Calculated properties

At the band alignment (HSE06, as a correction to r2SCAN) level, the (010) surface of LiGaSe2 in Pna21 (atoms: as cut, against: ZnSe) shows an E_CBM − E_CBM(ZnSe) at the HSE06 level of 1.00 eV, a HSE06 VBO for holes coming from ZnSe of -0.22 eV and a lowest carrier injection barrier from ZnSe calculated with the HSE06 hybrid functional of -0.22 eV.